Q: What does DFT-r2SCAN give for the (111) tetragonal Cu3 Sb1 Te4 surface in I-42m, no. 121?
A: The surface energy γ is 0.30 J m-2.

Q: What does r2SCAN+rVV10 give for the (211) surface of Hf2NbGe2 in P4/mbm?
A: The surface energy γ is 2.22 J m-2.

Task: estimate the DFT-r2SCAN result for the (010) triclinic Cu7 Ga8 O16 Tl1 surface in P1, no. 1 (remark: may be polar).
Answer: surface energy γ 0.73 J m-2

Task: estimate the r2SCAN+U+rVV10 result for the (110) surface of LiTiVO4 in Imma.
Answer: surface energy γ 1.29 J m-2